First-principles data

## InAlP<sub>2</sub> [P-4m2, tetragonal], Co<sub>In</sub>
DFT (r2SCAN) results
unpaired electrons (charge +1): 1
unpaired electrons (charge 0): 2
unpaired electrons (charge -1): 3
unpaired electrons (charge -2): 2
local moment on the Co atom (charge +1, in its PAW sphere): 1.31 μB
local moment on the Co atom (charge 0, in its PAW sphere): 1.85 μB